monoclinic HfO2 [P21/c], N on O's site next to interstitial Cu, charge -1, spin 1/2, on the O site with 4 Hf at a mean 2.20 Å, about C1 symmetry, nucleus: Cu with 3 O at 1.97 to 2.24 Å, 1 N at 2.11 Å and 6 Hf at 2.63 to 2.82 Å, part of the defect and with the most spin by hybrid DFT (HSE06) (remark: this charge is never the stable one) => net spin on the atom (in its Voronoi cell) 0.262 electrons, net s spin on the atom (in its PAW sphere) 0.062 electrons, net p spin on the atom (in its PAW sphere) 0.037 electrons, net d spin on the atom (in its PAW sphere) 0.007 electrons
4H-silicon carbide, S_{C}-V_{Si}, 4H polytype, charge -1, spin 1/2, on the hexagonal site of C and the quasi-cubic site of Si, about C1 symmetry, nucleus: Si with 4 C at 1.84 to 1.91 Å, 1.84 Å from the atom with the most spin by DD-PBE0 on HSE06 geometries => net spin on the atom (in its Voronoi cell) 0.006 electrons